Computed values

VNiIr (space group Cm)
functional: r2SCAN meta-GGA
unscreened plasma frequency: 3.03 eV
vF,rms: 2.46 ×10⁵ m/s
electrical resistivity times electron MFP: 14.5 ×10⁻¹⁶ Ω m²
lowest plasma frequency ωp: 2.58 eV
maximum Drude plasma frequency: 3.41 eV
ρ0λ along the best axis: 11.9 ×10⁻¹⁶ Ω m²

Ca4In5Ga2 (space group P2/m)
functional: r2SCAN meta-GGA
unscreened plasma frequency: 4.85 eV
vF,rms: 6.85 ×10⁵ m/s
electrical resistivity times electron MFP: 15.7 ×10⁻¹⁶ Ω m²
lowest plasma frequency ωp: 3.47 eV
maximum Drude plasma frequency: 6.48 eV
ρ0λ along the best axis: 9.76 ×10⁻¹⁶ Ω m²

FeRh2O6 (space group P-31m)
functional: r²SCAN+U
unscreened plasma frequency: 1.65 eV
vF,rms: 1.71 ×10⁵ m/s
electrical resistivity times electron MFP: 32.6 ×10⁻¹⁶ Ω m²
lowest plasma frequency ωp: 1.60 eV
maximum Drude plasma frequency: 1.75 eV
ρ0λ along the best axis: 29.8 ×10⁻¹⁶ Ω m²

TmPdAl (space group No. 62)
functional: r2SCAN meta-GGA
unscreened plasma frequency: 3.76 eV
vF,rms: 5.15 ×10⁵ m/s
electrical resistivity times electron MFP: 19.0 ×10⁻¹⁶ Ω m²
lowest plasma frequency ωp: 2.97 eV
maximum Drude plasma frequency: 4.30 eV
ρ0λ along the best axis: 15.0 ×10⁻¹⁶ Ω m²

V2Rh2Au (space group P4/mbm)
functional: r2SCAN meta-GGA
unscreened plasma frequency: 2.89 eV
vF,rms: 2.50 ×10⁵ m/s
electrical resistivity times electron MFP: 16.4 ×10⁻¹⁶ Ω m²
lowest plasma frequency ωp: 2.25 eV
maximum Drude plasma frequency: 3.86 eV
ρ0λ along the best axis: 8.91 ×10⁻¹⁶ Ω m²

WAl (space group No. 129)
functional: r2SCAN meta-GGA
unscreened plasma frequency: 4.57 eV
vF,rms: 5.59 ×10⁵ m/s
electrical resistivity times electron MFP: 14.0 ×10⁻¹⁶ Ω m²
lowest plasma frequency ωp: 2.99 eV
maximum Drude plasma frequency: 5.18 eV
ρ0λ along the best axis: 11.0 ×10⁻¹⁶ Ω m²

NbS (space group No. 109)
functional: r2SCAN meta-GGA
unscreened plasma frequency: 4.88 eV
vF,rms: 5.24 ×10⁵ m/s
electrical resistivity times electron MFP: 11.3 ×10⁻¹⁶ Ω m²
lowest plasma frequency ωp: 3.88 eV
maximum Drude plasma frequency: 5.31 eV
ρ0λ along the best axis: 9.69 ×10⁻¹⁶ Ω m²

Hf5In3 (space group No. 123)
functional: r2SCAN meta-GGA
unscreened plasma frequency: 3.84 eV
vF,rms: 3.98 ×10⁵ m/s
electrical resistivity times electron MFP: 14.4 ×10⁻¹⁶ Ω m²
lowest plasma frequency ωp: 2.49 eV
maximum Drude plasma frequency: 4.36 eV
ρ0λ along the best axis: 11.1 ×10⁻¹⁶ Ω m²